DFT results

With r2SCAN+rVV10, we obtain for a surface Co atom (bonded to 9 Co, and to C of the adsorbate; 0.1 Å above the adsorbate-free surface's top heavy atom; one of 2 alike) beside reacted AlEt3 (split into C4H10Al (on Co) and C2H5 (on Co)) on pristine cobalt (0001) substrate (coverage 1.19 per nm²) (remark: other products may be lower) a smallest bonded Co–Co distance of 2.42 Å, a maximum Co–Co bond length of 2.51 Å and a Co(surface)-C(adsorbate) bond distance of 2.19 Å.